1. SrCaSn2O6 (Pmc21): r2SCAN magnitude of C_Q(Ca) 2.36 MHz, Ca NQR frequency ν_NQR (highest line) 0.505 MHz, electric field gradient (EFG) V_zz at tin nuclei 1.19 ×10²¹ V/m², tin electric field gradient (EFG) asymmetry parameter 0.82
2. Pt9TiZr2 (P4/mmm, no. 123): r2SCAN B_0 247 GPa
3. B2Cs3O6Sr (P-3m1, no. 164): r2SCAN width of the energy range where the principal components of Re ε differ in sign 0.00 eV, average interband ε₂ between 800 and 2500 nm 1.5
4. Ag9Ge2IO8 (C2/m, no. 12): r2SCAN PDOS(E_F) of silver 4d orbitals per eV per atom of Ag 0.041, PDOS(E_F) of germanium 4s orbitals per eV per atom of Ge 0.001, PDOS(E_F) of germanium 4p orbitals per eV per atom of Ge 0.002, PDOS(E_F) of oxygen 2p orbitals per eV per atom of O 0.032, PDOS(E_F) of iodine 5p orbitals per eV per atom of I 0.17
5. Au2Ga (Cmc2_1, no. 36): r2SCAN B_0 122 GPa
6. FeSb2Sc6 (P-62m, no. 189): r2SCAN electric field gradient (EFG) V_zz at iron nuclei 2.20 ×10²¹ V/m², iron electric field gradient (EFG) asymmetry parameter 0.00, electric field gradient (EFG) V_zz at antimony nuclei -0.28 ×10²¹ V/m², antimony electric field gradient (EFG) asymmetry parameter 0.00, magnitude of C_Q(Sb) 3.70 MHz, Sb NQR frequency ν_NQR (highest line) 1.11 MHz
7. NaLi2MnH6 (R3): r2SCAN m_e* (∥ ab) 1.6 m₀, electron effective mass along [001] 6.6 m₀
8. AuF6Zr (P-1, no. 2): r2SCAN+rVV10 11 component of the elastic stiffness tensor in Voigt notation 40.9 GPa, 12 component of the elastic stiffness tensor in Voigt notation 24.7 GPa, 13 component of the elastic stiffness tensor in Voigt notation 26.6 GPa, 22 component of the elastic stiffness tensor in Voigt notation 42.1 GPa, 23 component of the elastic stiffness tensor in Voigt notation 38.7 GPa, 33 component of the elastic stiffness tensor in Voigt notation 70.6 GPa
9. C23H16 (P-1, no. 2): r2SCAN+rVV10 closest C–H contact distance 1.08 angstrom, first-neighbor distance r(C–C) 1.36 angstrom
10. C4KLaN8Si (P2_12_12, no. 18): r2SCAN closest C–N contact distance 1.18 angstrom, closest Si–N contact distance 1.71 angstrom, closest La–N contact distance 2.54 angstrom, closest K–N contact distance 2.90 angstrom
11. Ag2Mg3Y (C2/m, no. 12): r2SCAN atomic volume 23 Å^3/atom
12. ScRh2Zn (P4/mmm): r2SCAN avg. Bader charge (Sc) 1.57 e, avg. Bader charge (Rh) -0.96 e, avg. Bader charge (Zn) 0.36 e
13. α-Hf2O9P2: r2SCAN average electron effective mass 1.80 m₀
14. LaSn (Cmmm, no. 65): r2SCAN magnetic moment per atom 0.0 μB/atom
15. AlSc2Zn3 (Fmmm, no. 69): r2SCAN number of electrons in occupied 3d states per Sc atom 2.1, normalized first moment of the occupied Sc 3d projected density of states about E_F -1.63 eV, number of electrons in occupied 3d states per Zn atom 9.9, normalized first moment of the occupied Zn 3d projected density of states about E_F -7.37 eV, number of electrons in occupied 3p states per Al atom 3.2, normalized first moment of the occupied Al 3p projected density of states about E_F -2.54 eV
16. NiNSe (P21/c): r2SCAN+rVV10 ε_2^inter(3 eV) 5.4, ε_2^inter(5 eV) 3.4